DFT results

DFT (LDA) predicts that Co3Ni4Pt in P4/mmm has a magnetic moment per atom of 0.99 μB per atom.

DFT-r2SCAN predicts that Gd2IrO5 in P4_2/m (remark: the magnetic order is undecided) has a magnetic moment per atom of 0.12 μB per atom.

DFT-r2SCAN gives Mn3Zn2Ge5 in P4/mmm (remark: the magnetic order is undecided) a magnetic moment per atom of 0.24 μB per atom.

DFT-r2SCAN gives BaV2Sb2 in Pnma a magnetic moment per atom of 1.20 μB per atom.

DFT-r2SCAN predicts that Th3Mo2Os5 in P-1 has a magnetic moment per atom of 0.00 μB per atom.

HSE06+D3 predicts that Fe2ScSbS5 in C2/m has a magnetic moment per atom of 0.00 μB per atom.

DFT-r2SCAN gives zircon-type YVO4 a magnetic moment per atom of 0.00 μB per atom.

r2SCAN+rVV10 predicts that Rh5As2 in P63/mmc has a magnetic moment per atom of 0.00 μB per atom.

DFT-r2SCAN predicts that SrYGaTe4 in P2/c has a magnetic moment per atom of 0.00 μB per atom.

DFT-r2SCAN gives CoNi2Cu2 in R-3m (remark: the magnetic order is undecided) a magnetic moment per atom of 0.00 μB per atom.

rev-vdW-DF2 gives NbOBr2F in Imm2 a magnetic moment per atom of 0.00 μB per atom.

DFT-r2SCAN gives Zn3AlCrN4 in P1 (remark: the magnetic order is undecided) a magnetic moment per atom of 0.12 μB per atom.

r2SCAN+U predicts that Cu3ZnFe8O16 in P1 has a magnetic moment per atom of 0.61 μB per atom.

DFT-r2SCAN gives Nb4Cr3Cu3 in Cm a magnetic moment per atom of 0.00 μB per atom.

r2SCAN+U+rVV10 gives NiIrCl5 in C2/c (remark: the magnetic order is undecided) a magnetic moment per atom of 0.29 μB per atom.

r2SCAN+U predicts that MnSi2B2O8 in P2_1/c (remark: the magnetic order is undecided) has a magnetic moment per atom of 0.00 μB per atom.

DFT-r2SCAN gives WGa9 in Cm a magnetic moment per atom of 0.00 μB per atom.

DFT-r2SCAN gives MgHgO2 in R-3m a magnetic moment per atom of 0.00 μB per atom.

r2SCAN+U gives AgMg2NiFe2O4(BO3)2 in Pbam a magnetic moment per atom of 0.00 μB per atom.

DFT-r2SCAN predicts that GeIr2O6 in P2/c has a magnetic moment per atom of 0.00 μB per atom.

r2SCAN+U+rVV10 gives Fe3O3(OH)3·H2O in P2_1 a magnetic moment per atom of 0.00 μB per atom.

DFT-r2SCAN gives Ba3CaH7 in Cmcm a magnetic moment per atom of 0.00 μB per atom.

rev-vdW-DF2 gives As2TeSe2 in R-3m a magnetic moment per atom of 0.00 μB per atom.

r2SCAN+rVV10 gives Cr2InAs3 in R3m a magnetic moment per atom of 0.06 μB per atom.